Calculated properties

| formula | symmetry | theory | result |
|---|---|---|---|
| CuRu3Sc4 | P4/mmm | r²SCAN | nearest neighbours (Sc–Ru) 2.75 Å; nearest neighbours (Sc–Cu) 2.79 Å |
| Sr6CdHfB6O18 | R-3 | r²SCAN | electron mass (in the ab plane) 0.64 m_e; electron mass (along c) 0.70 m_e |
| NaBiZnTe3 | P21/m | r²SCAN+rVV10 | mean Bader basin volume (Na) 11.0 Å³; mean Bader basin volume (Bi) 25.9 Å³; mean Bader basin volume (Zn) 16.1 Å³; mean Bader basin volume (Te) 45.4 Å³ |
| Co2MnScC | P4/mmm | r²SCAN | bulk modulus 134 GPa |
| PdTeS | P3m1 | HSE | calculated band gap 0.00 eV |
| Mn2CoS4 | C2/m | r²SCAN | nearest neighbours (Co–S) 2.35 Å; nearest neighbours (Mn–S) 2.39 Å |
| AcCsPo2 | R-3m | r²SCAN+rVV10 | volume 48.1 Å³ per atom |
| BiLa3K4S8 | R-3m | HSE | calculated band gap 3.35 eV |